We ran optB88-vdW//rev-vdW-DF2 on AlCl3* → AlCl2* + Cl* on I-precovered, Al-terminated Al3Ti(110) (6.4 I/nm²) (slab area 1.4 × 10⁻¹⁴ cm² per cell) (remark: the same calculation in rev-vdW-DF2 missed its lab check on clean surfaces' barriers; an adsorbed state may be short-lived; the layer has a lower arrangement that the search missed; the saddle has no imaginary mode on a rigid slab; getting through the layer probably has a higher barrier; the saddle is mainly another motion than the bond's breaking) and found that its activation energy from the adsorbed reactant is 1.62 eV.